DFT results

orthorhombic Pb<sub>3</sub>CdSeTe<sub>3</sub>(0 1 0) surface (#38), 17.6 Å thick by DFT-PBEsol => EA 4.1 eV
orthorhombic ordered BaSe<sub>0.8</sub>Te<sub>0.2</sub>(1 0 0) surface (#71), 9.4 Å thick by DFT-HSE06 => EA 1.8 eV